Calculated properties

We ran r2SCAN+rVV10 on InSnSe3 in P-1 and found that its per-atom electron population of the occupied Se(4p) states is 4.5 and its EF-referenced center of mass of the occupied Se 4p partial DOS is -2.92 eV.
When Al5Ir2La in Immm is calculated with r2SCAN, the per-atom electron population of the occupied La(5d) states is 2.1, the EF-referenced center of mass of the occupied La 5d partial DOS is -2.40 eV, the per-atom electron population of the occupied La(4f) states is 0.2, the EF-referenced center of mass of the occupied La 4f partial DOS is -1.54 eV, the per-atom electron population of the occupied Ir(5d) states is 8.2 and the EF-referenced center of mass of the occupied Ir 5d partial DOS is -3.25 eV.
We ran r2SCAN+rVV10 on UCs3S4 in Cmmm and found that its per-atom electron population of the occupied Cs(5p) states is 6.0, its barycentre of the filled part of the Cs 5p band referenced to the valence band edge Ev is -8.24 eV, its per-atom electron population of the occupied U(6d) states is 2.6, its per-atom electron population of the occupied U(5f) states is 2.8, its barycentre of the filled part of the U 5f band referenced to the valence band edge Ev is -0.73 eV and its per-atom electron population of the occupied S(3p) states is 4.8.
We ran r2SCAN on RuRaTeO6 in P312 and found that its per-atom electron population of the occupied Ru(4d) states is 5.8, its barycentre of the filled part of the Ru 4d band referenced to the valence band edge Ev is -3.70 eV, its per-atom electron population of the occupied Te(5s) states is 0.8, its barycentre of the filled part of the Te 5s band referenced to the valence band edge Ev is -10.72 eV, its per-atom electron population of the occupied Te(5p) states is 1.3 and its barycentre of the filled part of the Te 5p band referenced to the valence band edge Ev is -6.90 eV.
When Zn5Rh2Y4 in P2/m is calculated with r2SCAN, the per-atom electron population of the occupied Y(4d) states is 2.3, the EF-referenced center of mass of the occupied Y 4d partial DOS is -2.12 eV, the per-atom electron population of the occupied Rh(4d) states is 8.5, the EF-referenced center of mass of the occupied Rh 4d partial DOS is -2.58 eV, the per-atom electron population of the occupied Zn(3d) states is 10 and the EF-referenced center of mass of the occupied Zn 3d partial DOS is -7.31 eV.
We ran r2SCAN on orthorhombic MnCu2GeSe4 and found that its per-atom electron population of the occupied Cu(3d) states is 9.8, its barycentre of the filled part of the Cu 3d band referenced to the valence band edge Ev is -1.89 eV, its per-atom electron population of the occupied Mn(3d) states is 5.3, its barycentre of the filled part of the Mn 3d band referenced to the valence band edge Ev is -3.41 eV, its per-atom electron population of the occupied Ge(4s) states is 1.4 and its barycentre of the filled part of the Ge 4s band referenced to the valence band edge Ev is -10.12 eV.
When In3Ni8Sc in P3m1 is calculated with r2SCAN, the per-atom electron population of the occupied Sc(3d) states is 2.0, the EF-referenced center of mass of the occupied Sc 3d partial DOS is -2.39 eV, the per-atom electron population of the occupied Ni(3d) states is 8.9, the EF-referenced center of mass of the occupied Ni 3d partial DOS is -1.89 eV, the per-atom electron population of the occupied In(5s) states is 1.2 and the EF-referenced center of mass of the occupied In 5s partial DOS is -6.63 eV.
We ran r2SCAN+U on YbMn4Cm3O12 in Pm and found that its per-atom electron population of the occupied Yb(5d) states is 1.1, its EF-referenced center of mass of the occupied Yb 5d partial DOS is -4.35 eV, its per-atom electron population of the occupied Yb(4f) states is 13.1, its EF-referenced center of mass of the occupied Yb 4f partial DOS is -1.74 eV, its per-atom electron population of the occupied Mn(3d) states is 4.9 and its EF-referenced center of mass of the occupied Mn 3d partial DOS is -4.22 eV.